First-principles data

Compound & Case & Functional & Remark & Result \\
\hline
bare (0001)-oriented cobalt surface & surface Co atom (bonded to 9 Co, and to Cl of the adsorbate; 0.1 Å above the adsorbate-free surface's top heavy atom; one of 3 alike) beside adsorbed atomic Cl, adsorbed at a surface density of 1.19 × 10¹⁴ per cm² & r²SCAN on r²SCAN+rVV10 geometries & - & Co Bader charge (ground state) 0.12 e; net Bader charge of the core-ionized cobalt atom, core-hole charge included 0.00 e; Co atomic spin moment (ground state) 1.84 μB; μ$_{spin}$(Co) with the core hole 0.52 μB \\
an extra Co atom in amorphous SiO2 of low density & charge +1, mean over cells & r²SCAN & the glass is a bond-switching model & QTAIM charge of Co at the transition state of migration 0.81 e; net spin moment at the migration saddle point 2 μB; distance from Co to its nearest atom at the transition state of migration 2.04 angstrom; strain energy of the amorphous host at the migration saddle point 0.60 eV \\
(101) surface of α-cristobalite SiO$_2$ with a single-silanol density of 4.9 nm⁻² & Co atom (in CHCoO2; bonded to 2 O and C, and to 2 O of the surface) of the adsorbed product of the step O-Co(C5H5)* + HCOOH → O-Co(O2CH)* + CpH (earlier: CoCp2 binds at O-H and loses Cp as CpH), adsorbed at a surface density of 0.61 × 10¹⁴ per cm² & r²SCAN on r²SCAN+rVV10 geometries & the product may have lower forms & Co Bader charge (ground state) 1.31 e; Co atomic spin moment (ground state) 2.66 μB \\
additional Co atom in organosilicate glass (SiCOH) containing one CH3 group for every three Si & total cell charge -1, mean over cells of the lowest-energy site & r²SCAN & the glass is a bond-switching model & Co Bader charge 0.34 e; M$_{tot}$ 2 μB \\
Co_i in amorphous Ta$_2$O$_5$ & total cell charge 0, mean over cells of the lowest-energy site & r²SCAN & a learned potential made the glass; charge or spin leaves the guest in some cells; an electronic state is unsure & Co Bader charge 0.75 e; M$_{tot}$ 1 μB \\